{"compound": "(001)-oriented ferroelectric BaTiO₃ film (P4mm) sandwiched between short-circuited nickel-terminated NiAl(001) electrodes", "system": "17 cation planes thick, ending in TiO2, CsCl-type NiAl strained to fit the film, abrupt single-domain model, at the interface that the polarization points away from", "method": "r2SCAN+rVV10", "remark": "not checked against measurements", "N_contacts/A for O(film)–Ni(electrode) [per nm²]": 12.7, "minimum d(O–Ni) across the interface (film O, electrode Ni) [angstrom]": 1.90, "average O(film)–Ni(electrode) contact distance [angstrom]": 1.90, "N_contacts/A for Ti(film)–Ni(electrode) [per nm²]": 25.4, "minimum d(Ti–Ni) across the interface (film Ti, electrode Ni) [angstrom]": 2.82, "average Ti(film)–Ni(electrode) contact distance [angstrom]": 2.82}
{"compound": "LaNiO₃/t-PbZr₀.₅Ti₀.₅O₃ (P4mm)/LaNiO₃ (001) junction with NiO₂-terminated electrodes at zero bias (short circuit)", "system": "17 cation planes thick, ending in PbO, ordered alloy, cubic perovskite LaNiO3 strained to fit the film, abrupt single-domain model, at the interface that the polarization points toward", "method": "r2SCAN+rVV10", "remark": "not checked against measurements; the electrode is strained by up to 5.1%", "N_contacts/A for O(film)–Ni(electrode) [per nm²]": 6.3, "minimum d(O–Ni) across the interface (film O, electrode Ni) [angstrom]": 1.88, "average O(film)–Ni(electrode) contact distance [angstrom]": 1.93, "N_contacts/A for Pb(film)–Ni(electrode) [per nm²]": 25.2, "minimum d(Pb–Ni) across the interface (film Pb, electrode Ni) [angstrom]": 3.21, "average Pb(film)–Ni(electrode) contact distance [angstrom]": 3.22}